| compound | case | theory | remark | initial-state Bader charge of Zn (no core hole) [e] | Bader charge on core-ionised Zn, counting the hole's positive charge [e] | CLS_max − CLS_min for Zn 2p3/2 over like atoms (initial state) [eV] |
|---|---|---|---|---|---|---|
| hydroxylated wurtzite ZnO(0001), with 5.6 bridging OH per nm² | surface Zn atom (bonded to 3 O, and to O of the adsorbate; 1.4 Å below the adsorbate-free surface's top heavy atom; one of 2 alike) beside intact adsorbed Mo(CO)6, coverage 0.92 per nm² | r2SCAN on r2SCAN+rVV10 geometries | the slab has an unscreened polarization field; a bond of the surface opens | 1.29 | 1.87 | 0.30 |